Simulation summary

crystal, symmetry, theory, result
IrMn₃Zr₄, "P2/m, no. 10", r2SCAN, Zr 4d orbital occupancy per atom 3.2; occupied Zr 4d band centre relative to EF -2.08 eV; Mn 3d orbital occupancy per atom 5.6; occupied Mn 3d band centre relative to EF -2.56 eV; Ir 5d orbital occupancy per atom 8.0; occupied Ir 5d band centre relative to EF -3.51 eV
GeSe, "R-3m, no. 166", r2SCAN+rVV10, Ge 4s orbital occupancy per atom 1.6; barycentre of the filled part of the Ge 4s band referenced to the valence band edge Ev -8.63 eV; Ge 4p orbital occupancy per atom 2.2; Se 4p orbital occupancy per atom 4.3; barycentre of the filled part of the Se 4p band referenced to the valence band edge Ev -4.20 eV
InSnSr₂, "P4/mmm, no. 123", r2SCAN, In 5s orbital occupancy per atom 1.7; occupied In 5s band centre relative to EF -5.31 eV; In 5p orbital occupancy per atom 2.5; occupied In 5p band centre relative to EF -1.43 eV; Sn 5s orbital occupancy per atom 1.7; occupied Sn 5s band centre relative to EF -7.06 eV
CaSe₆Sn₅, "C2/m, no. 12", r2SCAN+rVV10, Sn 5s orbital occupancy per atom 1.9; barycentre of the filled part of the Sn 5s band referenced to the valence band edge Ev -6.26 eV; Sn 5p orbital occupancy per atom 1.7; Se 4p orbital occupancy per atom 4.7; barycentre of the filled part of the Se 4p band referenced to the valence band edge Ev -3.36 eV
Cs₄LiNp₃O₁₂, "I4/mmm, no. 139", r2SCAN+U, O 2p orbital occupancy per atom 4.6; barycentre of the filled part of the O 2p band referenced to the valence band edge Ev -1.98 eV
CaMnO3, R-3, r2SCAN+U, Mn 3d orbital occupancy per atom 4.8; barycentre of the filled part of the Mn 3d band referenced to the valence band edge Ev -3.39 eV; O 2p orbital occupancy per atom 5.1; barycentre of the filled part of the O 2p band referenced to the valence band edge Ev -2.17 eV
CoGa₅Ho, "P4/mmm, no. 123", r2SCAN, Ho 5d orbital occupancy per atom 2.6; occupied Ho 5d band centre relative to EF -3.08 eV; Co 3d orbital occupancy per atom 8.0; occupied Co 3d band centre relative to EF -1.84 eV; Ga 4s orbital occupancy per atom 1.1; occupied Ga 4s band centre relative to EF -6.65 eV
Co₅Cr, "Cm, no. 8", r2SCAN, Cr 3d orbital occupancy per atom 5.1; occupied Cr 3d band centre relative to EF -2.70 eV; Co 3d orbital occupancy per atom 7.8; occupied Co 3d band centre relative to EF -2.68 eV